Computed values

[r2SCAN] MgLa6Ge2S14 (space group P3, trigonal), at T = 300 K: lattice thermal conductivity (a) = 1.9 W/(m K), lattice thermal conductivity (b) = 1.9 W/(m K), lattice thermal conductivity (c) = 2.5 W/(m K)
[r2SCAN with spin–orbit coupling] V3AgO8 (space group P2_1/m, monoclinic), mobile holes (h⁺) (remark: The undoped crystal's own electrons and holes change the coefficient by 10 μV/K or more up to 10¹⁸ per cm³ at 600 K and up to 10²⁰ at 900 K, and the second set's often at heavier doping and lower temperature too. Those values, of which some even have their sign reversed, hang on the gap, and on giving electrons and holes the same relaxation time. r2SCAN usually makes a gap too narrow. HSE06 gives these bands a gap of 2.04 eV; The holes are so heavy that they may hop rather than move in bands, which the calculation assumes): highest power factor over relaxation time (300 K) = 8.8 ×10¹⁰ W/(m K² s), highest power factor over relaxation time (600 K) = 8.0 ×10¹⁰ W/(m K² s), highest power factor over relaxation time (900 K) = 7.0 ×10¹⁰ W/(m K² s)
[HSE06 with spin–orbit coupling] TaSe3 (space group P2_1/m, monoclinic): undoped conductivity over relaxation time (best conducting, 300 K) = 9.0 ×10¹⁸ per Ω m s, undoped conductivity over relaxation time (best conducting, 600 K) = 16 ×10¹⁸ per Ω m s, undoped conductivity over relaxation time (best conducting, 900 K) = 23 ×10¹⁸ per Ω m s, undoped conductivity over relaxation time (second, 300 K) = 3.3 ×10¹⁸ per Ω m s, undoped conductivity over relaxation time (second, 600 K) = 5.9 ×10¹⁸ per Ω m s, undoped conductivity over relaxation time (second, 900 K) = 8.2 ×10¹⁸ per Ω m s
[r2SCAN+rVV10 and r2SCAN] Al2Cu2Te3S (space group C2, monoclinic): mean longitudinal polar phonon = 39 meV
[r2SCAN+rVV10] MgK4Br6 (space group R-3c, rhombohedral): rms displacement along one axis at 0 K (K) = 0.069 Å, rms displacement along one axis at 0 K (Mg) = 0.062 Å, rms displacement along one axis at 0 K (Br) = 0.054 Å
[r2SCAN] Er2Rh3Si (space group R-3m): mean on site force constant (Er) = 109 N/m, mean on site force constant (Rh) = 153 N/m, mean on site force constant (Si) = 128 N/m
[r2SCAN+rVV10] Al5Sb3Te3 (space group Pmm2, orthorhombic), at T = 600 K: lattice thermal conductivity (a) = 5.3 W/(m K), lattice thermal conductivity (b) = 2.3 W/(m K), lattice thermal conductivity (c) = 2.9 W/(m K)
[r2SCAN with spin–orbit coupling] MgCd3O4 (space group P-43m) (remark: The undoped crystal's own electrons and holes change the coefficient by 10 μV/K or more up to 10¹⁸ per cm³ at 600 K and up to 10¹⁹ at 900 K, and the second set's often at heavier doping and lower temperature too. Those values, of which some even have their sign reversed, hang on the gap, and on giving electrons and holes the same relaxation time. r2SCAN usually makes a gap too narrow. HSE06 gives these bands a gap of 1.83 eV): undoped conductivity over relaxation time (600 K) = 0.0043 ×10¹⁸ per Ω m s, undoped conductivity over relaxation time (900 K) = 0.11 ×10¹⁸ per Ω m s
[HSE06 with spin–orbit coupling] beta-ZnP2 (space group P2_1/c, monoclinic), mobile holes (h⁺): highest power factor over relaxation time (300 K) = 9.6 ×10¹⁰ W/(m K² s), highest power factor over relaxation time (600 K) = 23 ×10¹⁰ W/(m K² s), highest power factor over relaxation time (900 K) = 38 ×10¹⁰ W/(m K² s)
[r2SCAN+rVV10 and r2SCAN] GaCsS3 (space group P2_1/c, monoclinic): strongest Raman line = 319 cm-1, strongest Raman line percent of area = 28, strongest Raman line efficiency = 350 ×10⁻⁹ per cm per sr, total Raman efficiency = 1300 ×10⁻⁹ per cm per sr, mean electronic permittivity = 3.90
[r2SCAN+rVV10] NaSrAs (space group P-62m), at 600 K: lattice thermal conductivity within one 100 nm grain (a) = 1.1 W/(m K), lattice thermal conductivity within one 100 nm grain (b) = 1.1 W/(m K), lattice thermal conductivity within one 100 nm grain (c) = 1.4 W/(m K)
[r2SCAN] Au5K (space group P6/mmm, hexagonal): resistivity rise at 300 K = 0.34 % per K, resistivity at 77 K = 2.5 μΩ cm, resistivity of 8nm wire along best of three axes at 300 K = 18 μΩ cm, current weighted mean free path at 300 K = 16 nm, Drude lifetime at 300 K = 14 fs, electronic thermal conductivity by Wiedemann Franz at 300 K = 66 W/(m K)
[HSE06 with spin–orbit coupling] SnInRh3Se2 (space group R-3m, rhombohedral): undoped conductivity over relaxation time (a, 300 K) = 58 ×10¹⁸ per Ω m s, undoped conductivity over relaxation time (a, 600 K) = 61 ×10¹⁸ per Ω m s, undoped conductivity over relaxation time (a, 900 K) = 67 ×10¹⁸ per Ω m s, undoped conductivity over relaxation time (c, 300 K) = 49 ×10¹⁸ per Ω m s, undoped conductivity over relaxation time (c, 600 K) = 52 ×10¹⁸ per Ω m s, undoped conductivity over relaxation time (c, 900 K) = 58 ×10¹⁸ per Ω m s
[r2SCAN] ScBiBa2O6 (space group Fm-3m, cubic): electron Frohlich coupling = 2.05, electron polaron binding = 125 meV, electron polaron mass = 0.81 m_e, hole Frohlich coupling = 3.66, hole polaron binding = 228 meV, hole polaron mass = 4.5 m_e
[HSE06] Pm2O3 (space group P-3m1): electronic permittivity = 4.11, refractive index = 2.03, birefringence = 0.038, reflectance below the gap = 0.115, electronic polarisability = 9.15 Å³ per formula unit
[HSE06 with spin–orbit coupling] KZnAs (space group P63/mmc): undoped Seebeck coefficient (600 K) = -475 μV/K, undoped Seebeck coefficient (900 K) = -330 μV/K